Calculated properties

compound  symmetry  case  theory  remark  result
tetragonal Ag3Pt  I4/mmm  (100) face, 6.1-Å-thick slab  r2SCAN+SOC  -  WF 4.6 eV
orthorhombic Sc3Se2S  Immm  (100) face, 5.6-Å-thick slab  r²SCAN  -  mean nearest-neighbour distance 2.575 Å; film thickness (nucleus to nucleus) 4.039 Å; shortest interatomic contact 2.425 Å
In5PAsSb3  Imm2  (010) surface, 8.9 Å film  PBEsol  -  IP 4.6 eV
monoclinic TiZr2S6  C2/m  -  r2SCAN-L  -  hole eff. mass (directional harmonic avg.) 0.366 mₑ
orthorhombic Al2BaS2Se2  Cccm  As_S, 1-in-8 replacement  PBEsol+D3  -  total magnetic moment per cell 1 μB; largest single-site spin moment (m_max) 0.623 μB
tetragonal Au8Ti  I4/mmm  -  PET-OMat-S (machine-learned potential)  -  formation energy from the elements -0.1 eV/atom
ZrCu6Ga6  C2/m  neutral Ga vacancy (site 3 of 3), 26-atom cell, from the pure elements  MACE-MPA-0 (machine-learned potential)  -  defect formation enthalpy ΔHf 1.5 eV
tetragonal Fe2YBSi  I4mm  (100) face, 3.7-Å-thick slab  HISS  doubtful  WF 3.3 eV